DFT results

formula; functional; Ru-C distance in the transition state (breaking bond) [Å]; magnitude of the transition state's imaginary frequency (rigid slab) [cm-1]; net Bader charge on the adsorbate in the transition state [e]; zero-point correction to the forward barrier [eV]
the reaction Ru(C2H5)Cp(CO)2* → Ru(C2H5)Cp(CO)* + CO* on Ru(10-15); rev-vdW-DF2; 2.21; 65; -0.69; 0.03